Crystal; Symmetry; System; Theory; Remark; Substitution energy [eV]
ordered Cd0.8Hg0.2S0.2Te0.8; R3m; P_S, on 1 of 4 sublattice sites; r2SCAN+rVV10; -; 2.1
fergusonite yttrium niobate; C2/c; In_Nb, on 1 of 4 sublattice sites; HSE; -; 9.2
SnLa4Sb2; I-42d; In_Sn, on 1 of 4 sublattice sites; MACE-MPA-0 (machine-learned potential); -; 0.9
AlMo4GeC2; P-6m2; Pb_Ge, on 1 of 4 sublattice sites; r²SCAN; -; 1.5
TlOCl (thallium oxychloride); -; S_Cl in a sheet, on 1 of 8 sublattice sites; GGA-PBEsol; -; 2.4
AlZr6Mg; P4/mmm; In_Mg, on 1 of 4 sublattice sites; AM05; doubtful: it includes the strain energy of another functional's geometry; -1.3
CdAg2GeS4; Pmn2_1; As_S (site 2 of 3), on 1 of 16 sublattice sites; SevenNet-0 (machine-learned potential); -; 1.1
Pd2Te3; R-3c; S_Te, on 1 of 18 sublattice sites; HSE; -; 0.5
orthorhombic strontium stannate; Pnma; Na_Sr, on 1 of 8 sublattice sites; GGA-PBEsol; -; 5.0
In3Ag5; P3m1; Ni_Ag (site 3 of 5), on 1 of 20 sublattice sites; PET-OMat-S (machine-learned potential); -; 1.0
Pd6TaTe; P4/mmm; Pt_Pd (next to 8 Pd and 4 Ta), on 1 of 24 sublattice sites; GGA-PBEsol; -; -0.3
orthorhombic Ir₂Si; Pnma; Bi-on-Ir substitution (site 1 of 2), substituted fraction x = 1/16; SCAN+rVV10; doubtful: it includes the strain energy of another functional's geometry; 4.5